Simulation summary

We ran HISS on an O vacancy near the interface of SiO2 on the polar faces of 4H-SiC (3.5 Å into the amorphous SiO2 from interface 1, the Si face, (0001), of 4H-SiC against SiO2, total charge 0, reaction: Si-Si + a free H atom → Si• + H-Si, or a bridge of H) (remark: one path at one site in one model; the start is hardly a minimum; the reactants have a lower arrangement; not checked against measurements) and found that its ΔEIS vs. the neutral site and an isolated H atom is 0.41 eV.